How well do first-principles methods describe hexagonal PuH3 (P63/mmc)?

Density
- experiment: 9.61 g/cm³ (PuH3 type, hexagonal, X-ray)
- calculated, DFT (r2SCAN): 10 g/cm³